DFT results

gas-phase conversion of Si(NH₂)₃(OCH₃) to Si(NH₂)₄ via protonolysis by NH₃ with release of CH₃OH | ωB97M-V//ωB97X-D3(BJ) (remark: this method missed its lab check on activation energies) | ΔH‡(298 K) relative to separated reactants on the singlet surface: 110.9 kJ mol⁻¹
gas-phase conversion of In(CH₃)₂I to In(CH₃)I₂ via protonolysis by HI with release of CH₄ | ωB97M-V//ωB97X-D3(BJ) (remark: this method missed its lab check on activation energies) | ΔH‡(298 K) relative to separated reactants on the singlet surface: 38.0 kJ mol⁻¹